First-principles data

crystal	symmetry	theory	V/N [Å³ per atom]
K2Hg3Sn2	R-3m	r2SCAN+rVV10	34